Computed values

We ran PBEsol on substitutional Ag on the Fe site (Ag<sub>Fe</sub>) (next to 8 Fe) in D03 Fe<sub>3</sub>Ge (1 out of 24) and found that its substitutional energy is 2.00 eV. We ran r2SCAN+D4 on the (10-11) surface of Au3Al2 in R-3m (10.5 Å film) and found that its γ<sub>surf</sub> is 1.17 J/m².